{"compound": "InCd2AgSe4", "space_group": "I-42m", "method": "DFT-HSE06", "calculated least direct gap [eV]": 1.19, "calculated band gap with spin-orbit coupling [eV]": 1.13}
{"compound": "AlAgCsF6", "space_group": "Pnma", "method": "DFT-HSE06", "calculated least direct gap [eV]": 2.72}
{"compound": "Tl2ReI2Cl4", "space_group": "C2/m", "method": "r2SCAN+rVV10", "calculated least direct gap [eV]": 1.65, "calculated band gap with spin-orbit coupling [eV]": 1.39}
{"compound": "NiTa2S6", "space_group": "C2/m", "method": "DFT-HSE06", "calculated least direct gap [eV]": 0.77, "calculated band gap with spin-orbit coupling [eV]": 0.24, "calculated least direct gap with spin-orbit coupling [eV]": 0.78}
{"compound": "VMn2Na2Se4", "space_group": "C2/m", "method": "DFT-HSE06", "calculated least direct gap [eV]": 2.62}
{"compound": "CrGaCsF6", "space_group": "Imma", "method": "DFT-HSE06", "calculated least direct gap [eV]": 2.75}
{"compound": "C12H14CuF3O2", "space_group": "P-1", "method": "r2SCAN+rVV10", "calculated least direct gap [eV]": 2.42}
{"compound": "CsLiFe2Cl6", "space_group": "P1", "method": "DFT-HSE06", "calculated least direct gap [eV]": 3.75}
{"compound": "nickel cobalt pyrophosphate", "space_group": "C2", "method": "DFT-HSE06", "calculated least direct gap [eV]": 4.92}
{"compound": "rock-salt AgCl", "space_group": "Fm-3m", "method": "DFT-HSE06", "calculated least direct gap [eV]": 4.53, "calculated band gap with spin-orbit coupling [eV]": 2.36, "experiment": "smallest direct gap 5.15 eV (single crystal, direct transition at zone centre), band gap 3.33 eV"}
{"compound": "Zn2K4Rb2O5", "space_group": "C2/m", "method": "DFT-r2SCAN", "calculated least direct gap [eV]": 2.01}
{"compound": "NaCu2CmF8", "space_group": "I422", "method": "DFT-HSE06", "calculated least direct gap [eV]": 4.64, "calculated band gap with spin-orbit coupling [eV]": 3.99}